| crystal | symmetry | theory | result |
|---|---|---|---|
| monoclinic NaCaPS4 | P2_1/m, No. 11 | r2SCAN meta-GGA | minimum phosphorus–sulfur bond distance d_min 2.03 angstrom; minimum calcium–sulfur bond distance d_min 2.83 angstrom; minimum sodium–sulfur bond distance d_min 2.93 angstrom |
| orthorhombic CsAgNpS3 | Cmcm, No. 63 | r²SCAN+rVV10 | Cs 5p PDOS per atom integrated over occupied states 6.0; occupied Cs 5p band center relative to the valence band maximum -8.02 eV; Ag 4d PDOS per atom integrated over occupied states 9.7; occupied Ag 4d band center relative to the valence band maximum -3.87 eV; Np 6d PDOS per atom integrated over occupied states 2.4; Np 5f PDOS per atom integrated over occupied states 4.0 |